DFT results

Compound & Space group & System & Functional & Remark & Result \\
\hline
NiAs-type CrSb & P63/mmc & (10-10) surface, 10.4 Å film & GGA-PBEsol & doubtful: it includes the strain energy of another functional's geometry & surface energy 1.15 J/m2 \\
LiBeAs (lithium beryllium arsenide) & No. 129 & (100)-oriented surface, slab thickness = 7.5 Å & AM05 & - & electron affinity 2.79 eV \\